Calculated properties

compound & system & theory & remark & full width at half maximum of the emission band at 0 K for hole capture at charge -1 [eV] \\
\hline
monoclinic HfO₂ & Nb_Hf defect, N↑ − N↓ equivalent to 1 μB at q = 0 and 2 μB at q = -1 & DD-r2SCAN & the host also self-traps holes; such values missed their lab check & 0.56 \\